crystal, space group, case, functional, remark, result
initially clean Al(111) after adsorption of 10.9 I atoms per nm², -, "removal of one surface atom as AlI(g), 0.83 nm² cell", rev-vdW-DF2//r2SCAN+rVV10, "not checked against measurements; a rebuilt layer, which a real surface needn't reach; an upper bound", "E_rem, lowest value among the sites found, any ligands sourced from the surface 1.34 eV"
the reaction Al(N(CH3)2)2I* → Al(N(CH3)2)2* + I* on Al-terminated θ-CuAl2(001), -, -, RPBE//rev-vdW-DF2, -, "E_TS − E_IS, with the adsorbed reactant as initial state 0.71 eV; apparent activation energy relative to the gas-phase reactant -0.62 eV"
MgO, Fm-3m, "H hopping between interstitial positions, path: the lowest for long-range travel, charge -1", HSE, not checked against measurements, "activation energy for migration 0.87 eV; migration volume (positive if pressure raises the barrier) 3.3 Å^3; biaxial strain sensitivity of the activation energy for migration, (001) plane, tension positive, signed minimum over orientations -218 meV/%; rate of change of the diffusion barrier with equibiaxial tensile strain in the (001) plane, highest value over orientations 39 meV/%; smallest signed change in migration barrier per unit tensile strain over all orientations, uniaxial stress along [110] -156 meV/%; maximum strain derivative of the migration barrier over orientations, uniaxial stress along [110] (tensile strain positive) 18 meV/%"
aqueous Si–N bond cleavage in Si(NHSiH3)F2-NHSiH3 (Si3N4 cluster model) by H2O with the assistance of H3PO4, -, "3 further explicit waters, etchant at 1 mol/L, associative path", PBE0-D3(BJ)/SMD//B3LYP-D4, this method missed its lab check; the change with temperature is unreliable; ωB97M-V's Si-N barriers are far below those from measured etch rates, log10 of the Eyring rate constant per bond (s⁻¹) at 80 °C and 1 M etchant 3.4; log10 of the Eyring rate constant per bond (s⁻¹) at 160 °C and 1 M etchant 4.9
unpassivated clean GaP(110) surface, -, "reaction Si (adatom) + Ga (top layer) → Si (top layer) + Ga (adatom) (an adatom's exchange into the top layer), 1.25 nm² cell", transition-state theory on rev-vdW-DF2//r2SCAN+rVV10, not checked against measurements, "log₁₀ of the first-order rate constant for barrier crossing at 400 °C, in s⁻¹ 9.2; log₁₀ of the first-order rate constant for barrier crossing at 550 °C, in s⁻¹ 9.9; log₁₀ of the first-order rate constant for barrier crossing at 700 °C, in s⁻¹ 10.3"
hexagonal La2O3, P-3m1, "N on O's site, charge 0, spin 1/2, on the O site with 6 La at a mean 2.73 Å, about D3d symmetry, nucleus: La with 7 O at 2.36 to 2.74 Å, 4.78 Å from the atom with the most spin, mean of 6 alike", DD-PBE0 on HSE06 geometries, -, Voronoi spin population of the atom 0.000 electrons
first intermediate species in the mechanism by which H2PO4⁻ splits the Si–O linkage of Si(OH)2F–OSiH3 (a molecular cluster model of SiO2) in water, -, "3 further explicit waters, etchant at 1 mol/L, associative path; at this point: adduct", B3LYP-D4/C-PCM, -, Si–O_LG distance (LG: leaving group) 1.660 Å
"MoO adsorbate on Mo3Si(110), Si-terminated", -, -, r2SCAN+rVV10//rev-vdW-DF2, the same calculation in rev-vdW-DF2 missed its lab check, "ΔE_f (vs. Mo(s), H2O(g), H2(g)) 0.00 eV"
a single W adatom on one layer of pseudomorphic Nb on Mo(110), -, -, GGA-PBEsol, the same calculation in r2SCAN+rVV10 missed its lab check on metal adatoms; the added element's arrangement is assumed, "E_ads (vs. isolated atom, negative = bound) -6.237 eV"
pseudomorphic W overlayer on Pd(100), -, 1 monolayer, r2SCAN+rVV10, the slab's magnetism may be an artefact, "vacuum level relative to the Fermi level 5.39 eV; shortest adlayer–Pd(substrate) interatomic distance, first adlayer 2.70 Å; Bader atomic charge averaged over the first layer 0.37 e; magnitude of the Hirshfeld spin population N↑ − N↓ per atom in the top layer 0.00 μB; ε_d − E_F (top layer) -0.08 eV"
bare (100) face of TiN, -, "inhibitor layer of pentanenitrile (bound by BuCN → C5H8N* + ½ H2), 1.78 nm² cell", RPBE//r2SCAN+rVV10, r2SCAN+rVV10 missed its lab check on layers' densities and losses, "saturation uptake per unit area, until sites run out or further molecules gain over 0.5 eV less than the first 2.8 molecules per nm²"
bare Ru(0001) slab, -, "C atom (bonded to 3 F and C; C-F 1.33 to 1.37 Å, C-C 1.50 Å) of intact adsorbed hexafluoroacetylacetone (enol), coverage 0.99 per nm²", r2SCAN ΔSCF on r2SCAN+rVV10 geometries, not checked against measurements, "core-level C 1s binding-energy shift (relative to C bonded to 3 F and C in gaseous Hhfac, 1.34, 1.34, 1.34 and 1.52 Å from its heavy neighbours, after adding the adsorbate-free surface's work function) -2.41 eV; initial-state part of the C 1s shift (relative to C bonded to 3 F and C in gaseous Hhfac, 1.34, 1.34, 1.34 and 1.52 Å from its heavy neighbours, after adding the adsorbate-free surface's work function) 0.03 eV; final-state (screening) part of the C 1s shift (relative to C bonded to 3 F and C in gaseous Hhfac, 1.34, 1.34, 1.34 and 1.52 Å from its heavy neighbours, after adding the adsorbate-free surface's work function) -2.44 eV"
180° domain wall of (010) orientation in Hf0.5Zr0.5O2 in its polar orthorhombic Pca2_1 structure, -, "with the tetragonal pattern reversed and the polar layers in register, which is locally Pbca, cations ordered in planes that alternate along c, at +1% biaxial strain across the polar axis", HSE06 on r2SCAN+rVV10 geometries, not checked against measurements, "domain wall energy density 14.9 mJ/m²; energy barrier for rigid translation of the entire wall by one step, O crossing the cation plane 260.6 mJ/m²"
InGaZnO4, P2/m, "interstitial N, Ga and Zn ordered in rows, charge +2, spin 1/2, about Cs symmetry, nucleus: In with 6 O at 2.11 to 2.23 Å, 4.46 Å from the atom with the most spin, mean of 2 alike", r2SCAN on HSE06 geometries, -, Voronoi spin population of the atom 0.001 electrons
MoPt, Pmma, -, r2SCAN + spin-orbit coupling, not checked against measurements, "(ħω_p,a)² 25.9 eV²; b-axis Drude plasma energy squared 38.0 eV²; square of the intraband plasma energy along the c axis 10.6 eV²"
CHCHCHCHCCHC adsorbed on the Rh (111) facet, -, -, r2SCAN+rVV10//rev-vdW-DF2, the same calculation in rev-vdW-DF2 missed its lab check; the slab's lower magnetic state isn't used, formation energy with CH4(g) and H2(g) as reference states 6.95 eV
diamond cubic Si, -, "complex of Au on a lattice site and F at an interstitial site (Au_Si–F_i), charge +1, spin 1/2, about Cs symmetry, nucleus: Si with 4 Si at 2.34 to 2.37 Å, 5.6 Å from the atom with the most spin", PBEsol on HSE06 geometries, the isotropic part lacks core polarization, A_iso(²⁹Si) -24.4 MHz; anisotropic HF interaction constant b for ²⁹Si (defined by A∥ = a + 2b) -0.46 MHz
[AlMe2(OiPr)]2 adsorbed on bare Cu(111), -, "coverage 0.67 per nm², intact", r2SCAN+rVV10, -, surface preparation energy (distortion to the adsorption geometry) 0.02 eV; adsorbate deformation energy 0.12 eV; adsorbate-surface interaction energy relative to the deformed fragments -1.31 eV; adsorption energy contribution from nonlocal vdW correlation -0.81 eV
"Si-doped monoclinic HfO2 (P21/c, 12.5% of cation sites) with the dopants successively filling adjacent cation planes perpendicular to the a axis of the polar phase", -, "stress-free, Hf28Si4O64 cell", HSE, -, "ε_r^S (static, mean) 17.5; lowest principal static κ at fixed strain 14.3; middle principal static relative permittivity at fixed strain 18.7; maximum principal static dielectric constant, strain-clamped 19.5"
gas-phase dissociation ZnCl2(NCMe) → ZnCl(NCMe) + Cl, -, NCMe: acetonitrile, ωB97M-V//ωB97X-D3(BJ), not checked against measurements, BDE(0 K) 4.61 eV
interstitial Cl in a stack of amorphous Al2O3 between Mo(110) electrodes with 6.2 more O per nm², -, "2.2 Å from the electrode's outer plane at interface 1, 8.9×10¹³ per cm²", r²SCAN, one site in one model; includes another atom's leaving its site; another form of the defect shifts it differently; only its sign was checked against measurements, "ΔΦ_e, positive for increasing effective work function 0.37 eV"
a-Ta2O5 with an OH site density of 4.7 sites/nm², -, "tetrakis(dimethylamido)hafnium adsorbed on a full inhibitor layer of butanethiol (bound by BuSH + OH* → C4H9S* + H2O; 3.1 per nm²), 1.27 nm² cell, gas at 10 Pa", transition-state theory on optB88-vdW//r2SCAN+rVV10, not checked against measurements; one patch of a glass that a learned potential made; the slab has a lower form; with estimated vibrations, "log10 of the equilibrium site occupancy (fraction of sites) by the intact molecule at 250 °C, neglecting reactions -6.2"
solution-phase exchange [SiF(OH)4]⁻ + HF ⇄ [SiF2(OH)3]⁻ + H2O (solvent: water), -, -, ωB97M-V/SMD//B3LYP-D4 with 12 explicit outer waters plus a DLPNO-CCSD(T) correction found without them, "not checked against measurements, and ωB97M-V/SMD's mean absolute error on binding constants is 1.8 log units", common logarithm of the reaction equilibrium constant at 25 °C 5.8
gas-phase reaction Ti(vinyl)4 → Ti(vinyl)3 + vinyl, -, -, a collision-limit estimate on PBE0-D3(BJ), not checked against measurements, "log10 k_∞ (s⁻¹), upper bound, 200 °C -8.9; log10 k_∞ (s⁻¹), upper bound, 300 °C -4.1; log10 k_∞ (s⁻¹), upper bound, 400 °C -0.7"